Computed values

## Rh in Fm-3m, cleavage along a (111) plane doped with Zr at Rh sites, Zr coverage 4.0 atoms nm⁻² or 1 per 4 primitive 1×1 cells, no net cell charge, cleavage through a 2.19 Å interlayer gap
RPBE on rescaled r2SCAN geometries results
remark: the same calculation in r2SCAN missed its lab check; may be of another magnetic state
E_seg per Zr atom (bulk → relaxed cleavage surface, negative values weaken cohesion): 0.00 eV
relative change in relaxed work of separation with respect to the pure crystal: 0.1 %

## Mo in Im-3m, cleavage through a sheet of Zr on Mo sites in the (100) plane, 2.52 Zr per nm² or 1 per 4 primitive cells of the plane, neutral cell, cut between atomic planes 1.58 Å apart
RPBE on rescaled r2SCAN geometries results
remark: the same calculation in r2SCAN missed its lab check; may be of another magnetic state
E_seg per Zr atom (bulk → relaxed cleavage surface, negative values weaken cohesion): -1.02 eV
relative change in relaxed work of separation with respect to the pure crystal: -6.8 %